Simulation summary

| crystal | system | functional | remark | net per-cycle Pt growth at 100 °C [atoms/nm²] |
|---|---|---|---|---|
| Pt thermal ALD on the Pt(111) surface with Pt(acac)2 as the precursor and N₂O as the co-reactant | doses: 10 Pa for 2 s then 100 Pa for 10 s, with 5 s purges, acac: acetylacetonate | a mean-field microkinetic model on optB88-vdW//rev-vdW-DF2 (worse than guessing on published processes) | this model missed its lab check; the model has no sink for the precursor's carbon, so any that stays limits growth; no growth of Pt, with solid C favoured; that may be false, as this functional puts deposition too far uphill | 0.00 |